First-principles data

r2SCAN+rVV10 run on strontium aluminum antimonide (Sr6AlSb2) in P-62m finished: avg. Bader charge (Sr) = 1.21 e, avg. Bader charge (Al) = -2.87 e, avg. Bader charge (Sb) = -2.20 e